* NaNbO3 in R3c: r²SCANh enthalpy of formation -2.75 eV per atom [expt.: NaNbO3 (rhombic, Pbcm): formation enthalpy -2.747 eV/atom (298 K)]
* MgV₃O₈ in #14: r²SCAN+U enthalpy of formation -2.52 eV per atom
* Si₂TeSe₂ in #9: r²SCAN+rVV10 enthalpy of formation -0.06 eV per atom
* DyIr₂Si₂ in #129: r²SCAN enthalpy of formation -1.16 eV per atom
* CdInSbTe in #31: r²SCAN enthalpy of formation -0.39 eV per atom
* La₃BeCrS₇ in #173: r²SCAN enthalpy of formation -1.98 eV per atom
* Ba3SiO5 in I4/mcm: HSE enthalpy of formation -2.97 eV per atom
* HgCd₂O₃ in #166: HSE enthalpy of formation -0.80 eV per atom